Computed values

formula; symmetry; case; functional; vibrational energy ħω of I in the fixed host (lowest of three modes) [meV]; vibrational energy ħω of I in the fixed host (middle of three modes) [meV]; vibrational energy ħω of I in the fixed host (highest of three modes) [meV]
nickel monosilicide; Pnma; I bound to the Si vacancy, iodine with 6 Ni and 3 Si in its coordination shell; r2SCAN meta-GGA; 19; 22; 22